DFT results

Within DFT-r2SCAN, YNiIn (space group P63/mmc) is found to have a DOS near EF (about ±0.2 eV) of 0.617 states/eV per atom and an energy relative to the P-62m phase of 95.69 meV per atom.